At the PBE0-D3(BJ) level, the gas-phase reaction MgCl(OiPr) → MgCl + OiPr shows a Mg-O bond distance to the departing ligand in the reactant complex of 1.752 Å, a cumulative Wiberg-Mayer bond order of the leaving ligand to the remaining fragment of 0.31, a relaxed force constant of the bond that breaks of 361 N/m, a Bader charge of the leaving ligand in the reactant of -0.88 e and an electronic dissociation energy to unrelaxed fragments of 383 kJ/mol. According to PBE0-D3(BJ), the gas-phase reaction Mg(OH)2 → Mg(OH) + OH has a Mg-O bond distance to the departing ligand in the reactant complex of 1.774 Å, a cumulative Wiberg-Mayer bond order of the leaving ligand to the remaining fragment of 0.33, a relaxed force constant of the bond that breaks of 203 N/m, a Bader charge of the leaving ligand in the reactant of -0.88 e and an electronic dissociation energy to unrelaxed fragments of 438 kJ/mol. According to PBE0-D3(BJ), the gas-phase reaction Mg(OSiMe3)2 → Mg(OSiMe3) + OSiMe3 has a Mg-O bond distance to the departing ligand in the reactant complex of 1.780 Å, a cumulative Wiberg-Mayer bond order of the leaving ligand to the remaining fragment of 0.30, a relaxed force constant of the bond that breaks of 343 N/m, a Bader charge of the leaving ligand in the reactant of -0.88 e and an electronic dissociation energy to unrelaxed fragments of 468 kJ/mol.